Computed values

SiO$_2$/Si(001) interface, Si dangling bond (backed by three Si, a model of the Pb1 centre) with added NH2 near the interface, 0.7 Å from interface 2 on the Si side / HISS (remark: one site in one model; the site was built around H, so may be tight; a lower structure may be missing; not checked against measurements) / binding energy (positive if bound) relative to a free NH2 radical (charge 0 before and after): 3.78 eV / binding energy (positive if bound) relative to a free NH2 radical (Fermi level at the VBM of Si): 3.78 eV / binding energy (positive if bound) relative to a free NH2 radical (Fermi level at mid-gap of Si): 3.78 eV / binding energy (positive if bound) relative to a free NH2 radical (Fermi level at the CBM of Si): 3.66 eV
Si dangling bond (backed by two N and one O) with added NH2 near the interface of Si4O5N2 on Si(001), a-Si$_4$O$_5$N$_2$ side of interface 1, d = 1.9 Å / HSE06 (remark: one site in one model; the site was built around H, so may be tight; a lower structure may be missing; not checked against measurements) / binding energy (positive if bound) relative to a free NH2 radical (charge 0 before and after): 4.59 eV / binding energy (positive if bound) relative to a free NH2 radical (Fermi level at the VBM of Si): 3.46 eV / binding energy (positive if bound) relative to a free NH2 radical (Fermi level at mid-gap of Si): 4.03 eV / binding energy (positive if bound) relative to a free NH2 radical (Fermi level at the CBM of Si): 4.59 eV